HSE gives a (11-20)-oriented surface of Sc2O (P-3m1) (film thickness 8.0 Å) a work function φ of 3.25 eV. r²SCAN predicts that PtPd5Ag4 (P4/mmm) (remark: doubtful) has a density of states N(E) averaged over approximately EF ± 0.2 eV of 0.724 states/eV per atom. r²SCAN predicts that Ga2Al (P4/mmm) has a theoretical bandgap energy of 0.00 eV. r2SCAN+D3(BJ) gives a sheet of ZrV2SnSe8 (C2) (2 layers) an electron affinity χ of 5.66 eV.